Calculated properties

Compound	Case	Theory	Remark	ETS(covered) − ETS(clean), both relative to the gas phase [eV]
HCOOH* → CHOH* + O* step on the (10-15) facet of Ru precovered with 1.2 DMBD per nm²	1.69 nm² cell, dmbd: 2,3-dimethylbutadiene	optB88-vdW//rev-vdW-DF2	the same calculation in rev-vdW-DF2 missed its lab check on clean surfaces' barriers; the clean surface was searched harder than the layer; the clean surface's cell may differ in width	-0.07
reaction Ir(MeCp)(cod)* → Ir(cyclo[CCH2CH2CHCHCH2CH2CH])(MeCp)* + H* on Ir(111) precovered with 5.6 CO per nm²	1.61 nm² cell, cod: 1,5-cyclooctadiene	r2SCAN+rVV10//rev-vdW-DF2	the same calculation in rev-vdW-DF2 missed its lab check on clean surfaces' barriers; the clean surface's value is doubtful	0.60